DFT results

Calculations on KBrF$_2$ (#166) with r2SCAN yield an electron density of states mass of 1.2 m_e, an effective density of conduction states at 300 K of 3.4e+19 per cm³, a distance to the next conduction band of 3.10 eV, a hole mass of 4.4 m_e, a hole density of states mass of 6.7 m_e and an effective density of valence states at 300 K of 4.3e+20 per cm³.